Computed values

| Formula | Space group | System | Theory | M_tot per cell [μ_B] | max. atomic spin moment m_s [μ_B] |
|---|---|---|---|---|---|
| TiSe2O6 | R3 | Bi substituting for Ti, 1 in 4 | mTASK | 1 | 0.131 |
| Bi2Sb2Se3Te3 | - | neutral Bi antisite on the Te site (Bi_Te) (3-fold site) in a sheet, 20-atom host supercell | HISS | 1 | 0.230 |